Within r²SCAN, a F–Si defect pair (F(i)–Si(Ga)) in GaN (gallium mononitride) (charge 0, Cs symmetry, local vibrational mode: the highest of 10 found about its light atoms) (remark: further local modes may be missing) is found to have a squared amplitude of the normalised mass-weighted eigenvector on one N atom at a distance of 1.84 Å from the defect Si of 0.81 and a fraction of the mode's kinetic energy localized on the defect's F atom of 0.10.